Simulation summary

We ran PET-OMat-S (machine-learned potential) on the Ir-Cu-Pt-Al compound Ir₂CuPtAl₄ (C222) and found that its ΔHf is -0.8 eV atom⁻¹.
We ran PET-OMat-S (machine-learned potential) on AlSc3Ru2 (P4/mmm) and found that its ΔHf is -0.6 eV atom⁻¹.
We ran PET-MAD-S 1.6 (machine-learned potential) on the Sc-Ru-Pt-Sn compound ScRuPtSn (I-4m2) and found that its ΔHf is -0.8 eV atom⁻¹.
We ran DFT-r2SCAN on LaPt₃B (lanthanum platinum boride) (Pm-3m) and found that its ΔHf is -0.7 eV atom⁻¹.